First-principles data

Ru₂CoNi₂Al₅ [P4/mmm]
functional: PBEsol
remark: without LO-TO splitting
top optical phonon: 402 cm⁻¹

HfNb₂MoC₄ [C2/m]
functional: MACE-MPA-0 (machine-learned potential)
remark: without LO-TO splitting
top optical phonon: 667 cm⁻¹

HfTiS4 [C2/m]
functional: rVV10
remark: without LO-TO splitting
top optical phonon: 338 cm⁻¹

Ag₃Al₅ [P4/mmm]
functional: PET-OMat-S (machine-learned potential)
remark: without LO-TO splitting
top optical phonon: 301 cm⁻¹

YFe6Si6 [P6/mmm]
functional: PBEsol
remark: without LO-TO splitting
top optical phonon: 520 cm⁻¹

Mg₄AuZn₃ [R-3m]
functional: PET-MAD-S 1.6 (machine-learned potential)
remark: without LO-TO splitting
top optical phonon: 247 cm⁻¹

SrTl₂O₂ [R-3m]
functional: vdW-DF-cx
remark: without LO-TO splitting
top optical phonon: 414 cm⁻¹

TaPd3 [Pmmn]
functional: PBEsol
remark: without LO-TO splitting
top optical phonon: 228 cm⁻¹